crystal	system	functional	remark	d_min(Si–Ni) [Å]	length of the longest silicon–nickel bond [Å]	r(Si-Si) [Å]	Si–Ga(ads) bond length [Å]
NiSi(010) (clean surface, Pnma indexing, b = shortest axis)	surface Si atom (bonded to 4 Ni and Si, and to Ga of the adsorbate; 0.2 Å above the adsorbate-free surface's top heavy atom) beside intact adsorbed GaCl3, coverage 0.89 per nm²	r2SCAN+rVV10	the thin slab distorts; the surface is metastable, as it has a lower form; partly dissociated, with a bond stretched by over 18%; at best metastable, as a reacted form is lower	2.28	2.44	2.48	2.40